First-principles data

When C14H8AuP6O2 in P-1 (at 3 GPa) is calculated with HSE06+D3(BJ), the volume is 11.0 Å³ per atom.
We ran SOGGA on Ba4AsCl5 in Immm and found that its Hill shear modulus is 12.69 GPa, its Hill-averaged Young's modulus is 33.04 GPa, its VRH Poisson's ratio is 0.301, its vL (polycrystal) is 3.413 km/s and its isotropic aggregate VS is 1.820 km/s.
We ran PBEsol on Y2NiGe3 in P6/mmm (-3% biaxial strain parallel to (11-20)) and found that its volume is 18.3 Å³ per atom.
When Ni3Co3Ga2 in Pmmm is calculated with PBEsol, the theoretical band gap Eg is 0.00 eV.